Simulation summary

1. CsRbCO₃ in C2/c: r2SCAN hole mass (at 11° from a) 11 m_e, hole mass (along b) 12 m_e, hole mass (at 11° from the normal to the ab plane) 41 m_e
2. Rb₃V₂Cl₉ in P6₃/mmc: r²SCAN+U+rVV10 hole mass (in the ab plane) 4.3 m_e, hole mass (along c) 3.7 m_e
3. AgClF in C2/c: r2SCAN hole mass (along b) 0.40 m_e, hole mass (at 7° from a) 0.48 m_e, hole mass (at 7° from the normal to the ab plane) 5.3 m_e
4. Li2Tl2NpS4 in C2/m: r2SCAN hole mass (along b) 1.9 m_e, hole mass (at 9° from the normal to the ab plane) 4.9 m_e, hole mass (at 9° from a) 9.9 m_e
5. CaCrTi(PO₄)₃ in R3c: r²SCAN+U hole mass (in the ab plane) 48 m_e
6. MgSb₄Se₇ in P3̄m1: r²SCAN+rVV10 hole mass (in the ab plane) 0.41 m_e, hole mass (along c) 0.30 m_e
7. CrP₅O₁₅ in Pc: r²SCAN+U+rVV10 hole mass (along a) 2.5 m_e
8. Rb₂AuAs in Cmcm: r²SCAN+rVV10 hole mass (along b) 1.6 m_e, hole mass (along a) 2.0 m_e, hole mass (along c) 3.3 m_e
9. Rb2Ga2Sb2Se in C2/m: r²SCAN+rVV10 hole mass (along b) 0.14 m_e, hole mass (at 8° from a) 2.1 m_e, hole mass (at 8° from the normal to the ab plane) 5.5 m_e
10. FrK₂Ga₉ in I4̄m2: r2SCAN hole mass (in the ab plane) 0.19 m_e, hole mass (along c) 1.1 m_e
11. ZnAlON in Pmc21: r2SCAN hole mass (along b) 0.85 m_e, hole mass (along c) 1.1 m_e, hole mass (along a) 1.5 m_e
12. delafossite NdCuO₂: r2SCAN hole mass (in the ab plane) 4.2 m_e, hole mass (along c) 1.1 m_e
13. CdZnGeSe₄ in I4̄: r²SCAN+rVV10 hole mass (in the ab plane) 0.60 m_e, hole mass (along c) 0.95 m_e
14. KAg₂(SeO₃)₂ in P1̄: r2SCAN hole mass (at 8° from [01−1]) 1.2 m_e, hole mass (at 13° from [011]) 3.4 m_e, hole mass (at 5° from the normal to the bc plane) 33 m_e
15. AlF₃ in Cmcm: r2SCAN hole mass (along c) 2.6 m_e, hole mass (along b) 7.3 m_e, hole mass (along a) 12 m_e
16. MgSnTeO₆ in P321: r2SCAN hole mass (along c) 3.1 m_e